Compound & Case & Theory & Result \\
\hline
H-covered Ge(111) & reaction SiH2Cl2(g) + H* → SiH2Cl* + HCl(g) (exchange with a surface group; the two bonds swap partners) at a surface Ge atom, 1.25 nm² cell & r2SCAN+rVV10 & TS distance between the Si and Ge atoms that become bonded 2.70 Å; TS distance between the Cl and H atoms that become bonded 1.84 Å; transition-state interatomic distance of the Si–Cl bond broken in the reaction 2.72 Å; transition-state interatomic distance of the Ge–H bond broken in the reaction 1.82 Å; lower limit of the transition-state imaginary frequency 537 cm⁻¹ \\
otherwise H-covered Si(001)-2×1 with rebonded SB steps & reaction SiH4(g) → SiH3* + H* (dissociative adsorption) at two neighbouring rebonded atoms at a step's foot (bare Ge and bare Ge), 4.73 nm² cell & r2SCAN+rVV10 & TS distance between the Si and Ge atoms that become bonded 3.03 Å; TS distance between the H and Ge atoms that become bonded 1.96 Å; transition-state interatomic distance of the Si–H bond broken in the reaction 1.59 Å; lower limit of the transition-state imaginary frequency 82 cm⁻¹ \\